Calculated properties

SeICl in R-3 / RPBE+D3 / calculated band gap Eg: 1.1 eV
B2CS in P3m1 / LDA (remark: doubtful: it relaxed to a cell whose proportions differ from the given one's by over 8%) / enthalpy of formation: -0.1 eV/atom